Simulation summary

compound, symmetry, case, functional, remark, result
trigonal lithium niobate, -, Ag at the Nb position (Ag_Nb), HSE06, less sure for a partly filled d or f shell; an unsure finite-size correction; a charge may not be stable; the carriers may be the host's own; the host's gap is unsure, transition level above valence band (+6/+5) 0.40 eV; transition level below conduction band (+6/+5) 4.73 eV
"bare, unpassivated (110) InP", -, "C atom (in C2H6Al; bonded to 3 H and Al; C-Al 1.95 Å) of the adsorbed product of the step AlMe3 → AlMe2* + Me*, adsorbate coverage of 0.68 per nm²", r2SCAN+rVV10, the product may have lower forms, bond length C-H 1.09 Å; height above the adsorbate-free surface's top heavy atom 2.9 Å
OH⁻-induced splitting of Si(GeH3)(SiH3)(OH)-GeH3 (SiGe model cluster) at its Si–Ge bond under aqueous conditions, -, "associative pathway, 3 additional explicit waters, etchant concentration 1 mol/L", ωB97M-V/SMD//B3LYP-D4, this method missed its lab check; the change with temperature is unreliable; ωB97M-V's barriers for Ge and SiGe are far above those from measured etch rates, "Gibbs energy barrier at 80 °C (largest rise from the reactants or any minimum reached first) 59.8 kJ/mol; log10 of the Eyring rate per bond in s⁻¹ (80 °C, 1 mol/L of etchant) 4.0"
formation of cyclo[C(CC)CHCHCHCH]* and H* from cyclo[C(CHC)CHCHCHCH]* on the RuAl(110) facet with Al/Ru termination, -, -, harmonic transition-state theory on optB88-vdW//rev-vdW-DF2, the same calculation in rev-vdW-DF2 missed its lab check on barriers, "log10 of the forward rate constant in s⁻¹ (200 °C) 5.7; log10 of the forward rate constant in s⁻¹ (300 °C) 7.0; log10 of the forward rate constant in s⁻¹ (400 °C) 7.9; log10 of the backward rate constant in s⁻¹ (300 °C, per site at unit coverages) 7.4"
clean (001)-oriented monoclinic HfO2 surface, -, "surface O atom (bonded to 2 Hf, and to Zr of the adsorbate; 0.1 Å above the adsorbate-free surface's top heavy atom) beside intact adsorbed ZrCl4, adsorbate coverage of 0.95 per nm²", PBEsol ΔSCF on r2SCAN+rVV10 geometries, "its lab check passed, but had no case like this; the surface is metastable, as it has a lower form; partly dissociated, with a bond stretched by over 18%; a bond of the surface opens", "core-level O 1s binding energy (from the vacuum level of the adsorbate-free surface, calibrated to one measured line) 535.70 eV; core-level O 1s binding-energy shift (relative to the substrate's own line) -0.48 eV"
first intermediate in the aqueous cleavage of the Si-O bond of Si(NH2)(OH)2-OSiH3 (a cluster model of silicon oxynitride) by H3PO4 with H3O⁺, -, "3 further explicit waters, etchant at 1 mol/L, its parts already together, associative path; at this point: adduct", B3LYP-D4/C-PCM, -, Si-O distance (bond to the leaving group) 1.663 Å
α-cristobalite SiO2(101) surface with 4.9 single silanol groups per nm², -, "surface O atom (bonded to H and Si, and to Fe of the adsorbate; level with the adsorbate-free surface's top heavy atom) beside the adsorbed product of the step O-H* + Fe(iPr-amd)2 → O-Fe(iPr-amd)* + HiPr-amd (iPr-amd = N,N'-diisopropylacetamidinato), adsorbate coverage of 0.61 per nm²", PBEsol ΔSCF on r2SCAN+rVV10 geometries, "its lab check passed, but had no case like this; the product may have lower forms; less sure, as electrons probably drifted into a level that the hole pulls down", "core-level O 1s binding energy (from the vacuum level of the adsorbate-free surface, calibrated to one measured line) 538.93 eV; core-level O 1s binding-energy shift (relative to the substrate's own line) 0.99 eV"
clean (-111)-oriented monoclinic ZrO2 surface, -, "Si atom (in C3H9OSi; bonded to O and 3 C) of reacted SiMe3(OH) (split into C3H9OSi (on Zr) and H (on O)), adsorbate coverage of 0.75 per nm²", r2SCAN ΔSCF on r2SCAN+rVV10 geometries, not checked against measurements; other products may be lower, core-level Si 2p3/2 binding-energy shift (relative to Si bonded to O and 3 C in gaseous SiMe3(OH)) -1.06 eV; initial-state part of the Si 2p3/2 shift (relative to Si bonded to O and 3 C in gaseous SiMe3(OH)) 0.18 eV; final-state (screening) part of the Si 2p3/2 shift (relative to Si bonded to O and 3 C in gaseous SiMe3(OH)) -1.24 eV
wurtzite gallium nitride, P6_3mc, "Fe–Ge defect pair (Fe_Ga–Ge_Ga), +1 charge state, S = 5/2, symmetry close to Cs", DD-PBE0 on HSE06 geometries, -, net spin on all the Fe atoms 4.07 electrons; net spin on all the Ga atoms 0.11 electrons; net spin on all the Ge atoms 0.01 electrons; net spin on all the N atoms 0.81 electrons
interstitial H near the SiO2/Al0.25Ga0.75N interfaces on both polar faces, -, "in a-SiO2, 2.4 Å from interface 2 with the N face (000-1) of Al0.25Ga0.75N, relaxed with 1 O bond(s) at charge +1 and 1 Ga bond(s) at charge -1", TASK, one site in one model; shallow levels aren't counted; its depth differs with its charge, stable charge with the Fermi level at the VBM of Al0.25Ga0.75N 1 e; stable charge with the Fermi level at the CBM of Al0.25Ga0.75N -1 e
the transition state of the gas-phase protolysis HfI4 + H2O2 → Hf(OOH)I3 + HI, -, singlet path, ωB97X-D3(BJ), -, magnitude of the imaginary frequency 611 cm-1; total Hirshfeld charge on the first reactant's atoms -0.03 e
pristine (10-10) facet of β-phase Si3N4, -, "Si atom (bonded to 3 C and N) of intact adsorbed SiMe3(NMe2), adsorbate coverage of 0.76 per nm²", r2SCAN on r2SCAN+rVV10 geometries, a bond of the surface opens, "Bader charge of Si (ground state) 2.81 e; Bader charge of Si (with the core hole, counting its charge) 1.93 e; adsorbate's gain of Bader electrons with the core hole (which overstates the charge transfer) 0.12"
"shorted parallel-plate capacitor made of (0001)-oriented WZ Al0.67Sc0.33N and (111)-oriented, titanium-terminated TiN electrodes", -, "8 cation planes thick, ordered alloy with zigzag chains of the rarer cation, rock-salt TiN strained to fit the film, abrupt single-domain model, with 1/3 N removed and 1/3 O added for each outermost cation at its top interface, polarized away from the top interface, at the interface that the polarization points toward", r2SCAN+rVV10, not checked against measurements; the electrode is strained by up to 5.6%, areal density of contacts from the film's Sc to the electrode's Ti 25.3 per nm²; shortest length of contacts from the film's Sc to the electrode's Ti 2.77 Å; mean length of contacts from the film's Sc to the electrode's Ti 3.68 Å; areal density of contacts from the film's Al to the electrode's Ti 21.7 per nm²; shortest length of contacts from the film's Al to the electrode's Ti 3.00 Å; mean length of contacts from the film's Al to the electrode's Ti 3.02 Å
C-type yttrium oxide, -, "N–H defect pair (N_O–H_i), charge -1, spin 1/2, about C1 symmetry, nucleus: N with 1 H at 1.03 Å and 4 Y at 2.32 to 2.43 Å, part of the defect, 2.43 Å from the atom with the most spin", HSE06, this charge is never the stable one, net p spin on the atom (in its PAW sphere) 0.002 electrons
reaction Zr(N(CH3)2)3(Cp)* + H* → Zr(N(CH3)2)2(Cp)* + HN(CH3)2* on Al-terminated D023-ZrAl3(110), -, -, RPBE//rev-vdW-DF2, this method puts whole depositions too far uphill, reaction energy (each species adsorbed separately) -1.48 eV
a-In–Ga–Zn–O with cation ratio In:Ga:Zn = 2:1:2, -, "O atom (bonded to 2 In and 1 Ga; 3.25 Å from the defect) at interstitial H (charge -1; as a hydroxyl; nearest metals In at 2.6 Å, In at 2.7 Å, Ga at 2.7 Å, In at 2.8 Å and In at 3.0 Å)", HSE06 on r2SCAN geometries, "such values missed their lab check; a learned potential made the glass; it may ionize in a larger cell; metals trap two of the electrons, and in HSE06 such forms are almost never as stable as charge +1; includes a lasting rearrangement of the glass", quadrupole coupling C_Q of ¹⁷O -4.79 MHz
AlCl3/Ni(111), -, -, rev-vdW-DF2, "some starts fell apart, so it may be short-lived", shortest bond from adsorbate Al to surface Ni 2.35 Å; shortest bond from adsorbate Cl to surface Ni 2.34 Å; longest Al-Cl bond length within the adsorbate 2.26 Å
MgO, Fm-3m, "Ti on Mg's site next to a vacancy of O, charge +1, spin 1/2, about C2v symmetry, nucleus: Ti with 5 O at 2.01 to 2.13 Å, part of the defect and with the most spin", HSE06, "transition-metal guests' couplings missed their lab check; much of the isotropic part may be the PAW potential's error; the orbital term is left out, and may be large", isotropic ⁴⁷Ti hyperfine coupling a 31.5 MHz
HfSiO4, I41/amd, "Al on Si's site next to interstitial H, charge -1, spin 1/2, about C1 symmetry, nucleus: O with 1 Si at 1.64 Å and 2 Hf at 2.15 to 2.19 Å, 2.1 Å from the atom with the most spin", HSE06, this charge is never the stable one, principal ¹⁷O hyperfine value (smallest in size) -27.0 MHz; principal ¹⁷O hyperfine value (middle in size) -27.1 MHz; principal ¹⁷O hyperfine value (largest in size) -54.3 MHz; core-polarization part of the isotropic ¹⁷O hyperfine coupling 6.67 MHz
NbAl3 (niobium trialuminide), I4/mmm, "Ca at the Nb position (Ca_Nb), rich limits from the elemental reference phases or the onset of spontaneous vacancy formation, neglecting secondary compound phases", PBEsol on r2SCAN geometries, not checked against measurements, "solution energy (Nb-rich, Ca from bulk Ca) 2.31 eV; solution energy (Al-rich, Ca from bulk Ca) 0.61 eV"
amorphous MgSiO3, -, "one Ne atom, at one cell's lowest site, centred 2.51 Å from the nearest atom of the undisturbed glass, closest contact Ne to O 2.68 Å, at rest", r2SCAN+rVV10, a learned potential made the glass, Bader charge of Ne -0.04 e; largest displacement of an atom of the glass 0.18 Å; strain energy of the glass 0.03 eV
gaseous PH(iPr), -, name: hydrido(isopropyl)phosphorus, binary-encounter-Bethe (BEB) theory on G0W0 levels//ωB97X-D3(BJ), not checked against measurements, total electron-impact ionization cross section at 10 eV 0.161 Å²; total electron-impact ionization cross section at 12 eV 0.722 Å²; total electron-impact ionization cross section at 15 eV 2.20 Å²; total electron-impact ionization cross section at 20 eV 5.28 Å²; total electron-impact ionization cross section at 30 eV 9.59 Å²; total electron-impact ionization cross section at 50 eV 12.7 Å²
amorphous In-Ga-Zn oxide (In:Ga:Zn = 3:2:1), -, "In atom (neighbours O at 2.03, 2.07, 2.14, 2.14 and 2.31 Å; nearest metal In at 3.02 Å; 2.53 Å from the defect) at an O vacancy with one H 3.1 Å away (charge 0; as H on metal; the missing O was bonded to 2 In and 2 Ga; the metals nearest to the vacant site are Zn at 2.2 Å, In at 2.2 Å, In at 2.3 Å, In at 2.5 Å and Ga at 3.6 Å)", LAK on r2SCAN geometries, not checked against measurements; a learned potential made the glass; it may ionize in a larger cell; the isotropic part lacks core polarization; this form is never the stable one in HSE06, isotropic ¹¹⁵In hyperfine coupling 196 MHz; principal ¹¹⁵In hyperfine value (smallest in size) 193 MHz; principal ¹¹⁵In hyperfine value (middle in size) 194 MHz; principal ¹¹⁵In hyperfine value (largest in size) 200 MHz
AlMo3, Pm-3n, "Ag diffusion via vacancies, at a Mo lattice site with a paired Mo vacancy, rich limits bounded by the pure elements or by spontaneously forming vacancies, no competing compounds included", PBEsol on r2SCAN geometries, the same calculation in r2SCAN missed its lab check; an upper bound; diffusion in real samples may be far faster, activation energy of diffusion with equilibrium vacancies (Mo-rich) 5.68 eV; activation energy of diffusion with equilibrium vacancies (Al-rich) 5.37 eV